First-principles data

orthorhombic AlScBeS4 (space group Pnma) | r²SCANh | cell volume per atom: 19.4 Å³ per atom
orthorhombic GaNaBr2Cl2 (space group Cmcm) | r²SCAN+rVV10 | D_calc: 3.00 g/cc | energy relative to competing phases: 37 meV atom⁻¹ | cohesion energy: 3.06 eV/atom
cubic Laves phase V2Hf | DFT (r2SCAN) | D_calc: 9.34 g/cc | cohesion energy: 5.20 eV/atom; vs experiment: density = 9.3 g/cm³ (Laves C15)
hexagonal InAgGd (space group P-62m) | DFT (r2SCAN) | ΔEf: -0.47 eV/atom
K2Mn2TeO6 (space group C2/m) | r²SCAN+U | ΔEf: -1.80 eV/atom
triclinic SbAsClF7 (space group P-1) | r²SCAN+D4 | net magnetization: 0.00 Bohr magnetons per atom
rhombohedral Cu3TeS3Br (space group R3m) | DFT (r2SCAN) | net magnetization: 0.00 Bohr magnetons per atom
Na2MnAlH6 (space group Fm-3m) | DFT (r2SCAN) | cell volume per atom: 10.0 Å³ per atom